| Formula | Space group | Functional | Result |
|---|---|---|---|
| monoclinic RbHTeOF4 | C2/c | HSE | calculated minimum vertical gap between the valence and conduction bands 6.83 eV; calculated band gap with SOC 6.53 eV; calculated lowest direct bandgap including spin-orbit interaction 6.73 eV |
| monoclinic Y3Ni3Si | C2/m | r²SCAN | mean atomic volume 19.1 Å3/atom |
| orthorhombic CsPtUO6 | Imma | r²SCAN | per-atom electron population of the occupied Cs(5p) states 5.9; occupied Cs 5p band center relative to the Fermi level -6.84 eV; per-atom electron population of the occupied Pt(5d) states 7.2; occupied Pt 5d band center relative to the Fermi level -4.40 eV; per-atom electron population of the occupied U(6d) states 1.7; occupied U 6d band center relative to the Fermi level -3.60 eV |
| orthorhombic BaZn2O3 | Immm | r²SCAN + SOC | spin splitting ΔEVB 0.00 meV; valence-band spin-splitting strength αv 0.00 eV Å; CB spin splitting 0.00 meV; spin-splitting strength α in the conduction band 0.00 eV Å |
| monoclinic Sr5Cr2N6 | C2/c | r²SCAN | bulk modulus 86 GPa |
| orthorhombic CaPd | Cmcm | r²SCAN | ΔEf -0.67 eV atom⁻¹ |
| tetragonal BaRhAsF | P4/nmm | r²SCAN | intensity reflection coefficient at 450 nm 30 %; intensity reflection coefficient at 550 nm 38 %; intensity reflection coefficient at 633 nm 32 %; intensity reflection coefficient at 650 nm 30 % |
| glaserite-type Tl2MoO4 | - | r²SCAN | Mo–O nearest-neighbor distance 1.77 Å; Tl–O nearest-neighbor distance 2.40 Å |
| TiVGe | I4/mmm | r²SCAN | average Bader volume of Ti 11.2 Å³; average Bader volume of V 12.3 Å³; average Bader volume of Ge 21.7 Å³ |
| monoclinic NaNS2O4F2 | P2_1/c | r²SCAN | average Bader volume of Na 8.6 Å³; average Bader volume of N 16.3 Å³; average Bader volume of S 4.1 Å³; average Bader volume of O 18.2 Å³; average Bader volume of F 16.0 Å³ |
| cubic Y6Mg23S | Fm-3m | r²SCAN | electronic density of states at the Fermi level N(EF) 0.59 per eV per atom |
| tetragonal YRhSn3 | I4mm | r²SCAN | intensity reflection coefficient at 450 nm 57 %; intensity reflection coefficient at 550 nm 60 %; intensity reflection coefficient at 633 nm 58 %; intensity reflection coefficient at 650 nm 58 % |
| CaCuTeF | P4/nmm | r²SCAN | G-modulus 15.5 GPa; Young's modulus 43.0 GPa; Poisson ratio (ν) 0.39; crystal density 5.52 g/cm³; inverse volume compressibility 62.8 GPa; universal anisotropy index A^U 3.6 |
| trigonal Ta3W4Mo2 | P-3m1 | r²SCAN | real part ε1 of the complex permittivity for 633 nm light -3.7; optical dielectric constant (imaginary part, 633 nm) 25 |
| monoclinic Na2PuSn3Se6 | C2/m | r²SCAN+rVV10 | effective hole mass 15° away from the [101] direction 0.51 mₑ; effective hole mass 15° away from the [10−1] direction 0.86 mₑ; effective hole mass parallel to b 3.3 mₑ |
| orthorhombic Ba6Ti5OS15 | C222_1 | r²SCAN shifted to the HSE06 gap | long-wavelength refractive index 2.77; high-frequency dielectric constant 7.68; index of refraction n for 589 nm light 3.36; birefringence in the long-wavelength limit 0.136; double refraction for 589 nm light 0.398; direct absorption onset at α = 1 μm⁻¹ 1.57 eV |
| orthorhombic CaHoCuSe3 | Cmcm | r²SCAN shifted to the HSE06 gap | index of refraction for a-polarized light (589 nm) 2.88; n (E ∥ b, λ = 589 nm) 2.81; n (E ∥ c, λ = 589 nm) 2.85 |
| trigonal CsAc(SeO4)2 | P-3 | r²SCAN | Se–O nearest-neighbor distance 1.62 Å; Ac–O nearest-neighbor distance 2.49 Å; Cs–O nearest-neighbor distance 3.36 Å |
| orthorhombic NaPdPb | Fmmm | r²SCAN | unscreened intraband plasma energy 4.60 eV; lowest principal unscreened plasma frequency 3.51 eV; energy of the lowest-lying plasmon 11.61 eV; LSPR quality factor −ε′/ε″ (λ = 633 nm) 0.30; percentage of solar radiation absorbed by an opaque slab 42 %; T_vis of a 10 nm film 31 % |
| La2CuAgSi2 | P-6m2 | r²SCAN | electronic density of states at the Fermi level N(EF) 0.26 per eV per atom |
| tetragonal Ba4BiTe2Br | I4/mmm | r²SCAN+rVV10 | Bader partial charge averaged over Ba sites 1.38 e; Bader partial charge averaged over Bi sites -1.79 e; Bader partial charge averaged over Te sites -1.43 e; Bader partial charge averaged over Br sites -0.86 e |
| tetragonal TiCu2 | I4/mmm | r²SCAN | average Bader volume of Ti 10.4 Å³; average Bader volume of Cu 14.6 Å³ |
| MnFeSi2O6 | C2/c | r²SCAN+U | electric field gradient Vzz at Mn -2.92 ×10²¹ V/m²; EFG asymmetry (Mn) 0.72; magnitude of the Mn quadrupole coupling constant 23.3 MHz; Mn NQR frequency ν_NQR (highest line) 6.45 MHz; electric field gradient Vzz at Fe 8.92 ×10²¹ V/m²; EFG asymmetry (Fe) 0.16 |
| NaCdBr3 | R-3 | r²SCAN+rVV10 | Cd–Br nearest-neighbor distance 2.75 Å; Na–Br nearest-neighbor distance 2.87 Å |